Computed values

TaW6Ti (P4/mmm, tetragonal) | rev-vdW-DF2 | volume: 16.0 Å³ per atom
Cu2HgGeSeTe3 (Cm, monoclinic), (001) biaxial strain, ε = -2.4% | WC | calculated band gap: 0.00 eV
NbWMo (P3m1, trigonal), P = 16 GPa | DFT (PBEsol) | density of states within about 0.2 eV of the Fermi level: 0.461 states/eV per atom | mean Fermi velocity: 8.619 10⁵ m/s | enthalpy relative to the C2/m structure: -6.70 meV/atom
ZrGeO4 (Cm), on the lattice of TiGeO4 | GW (G₀W₀@PBEsol) | calculated smallest direct gap: 5.986 eV
LiO2Br (P42/ncm, tetragonal) | SevenNet-l3i5+D3(BJ) (machine-learned potential) | lowest optical phonon at the zone centre (negative if imaginary): 72.97 cm⁻¹
PbGaBO4 (Pnma, orthorhombic) | DFT (PBEsol) | energy of formation: -1.98 eV per atom
MgBiSeS (R3m, rhombohedral) | DFT-LDA | calculated band gap: 0.00 eV
In2B2N3P (Imm2, orthorhombic) | DFT (PBEsol) | volume: 12.6 Å³ per atom
TaPd2Cu (P4/mmm, tetragonal), at the lattice parameters of TaAu2Cu | r2SCAN meta-GGA | mean distance to the nearest neighbour: 2.752 Å | mean distance from the Pd site to its 12 nearest neighbours: 2.831 Å
HfMo6P4 (P-6m2), at 3 GPa | r2SCAN meta-GGA | lattice constant a: 7.558 Å | lattice constant c: 3.238 Å | density: 9.105 g/cm³ | mean distance to the nearest neighbour: 2.481 Å | shortest distance from Mo to its first shell of neighbours: 2.418 Å | longest distance from Mo to its first shell of neighbours: 2.887 Å
UFe2P2 (P4/nmm, tetragonal) | DFT (PBEsol) | bulk modulus: 231 GPa
ordered Hf0.5Zr0.5Fe2 (F-43m, cubic), uniaxially strained by -1% along [001] | PET-OMat-S (machine-learned potential) | energy relative to the unstrained cell: 0.633 meV/atom | uniaxial stress, positive in tension: -1.415 GPa
BaSiP2O8 (C2/m, monoclinic) | HSE06 hybrid DFT | energy of formation: -2.79 eV per atom
AuCuS (Cmcm) | PET-MAD-S 1.6 (machine-learned potential) | volume: 18.6 Å³ per atom
WAu8 (I4/mmm, tetragonal) | MACE-MPA-0 (machine-learned potential) (remark: doubtful: it relaxed to a cell whose proportions differ from the given one's by over 8%) | volume: 17.8 Å³ per atom
Zn2Si2P3Sb (C2, monoclinic) | r2SCAN meta-GGA | energy of formation: -0.26 eV per atom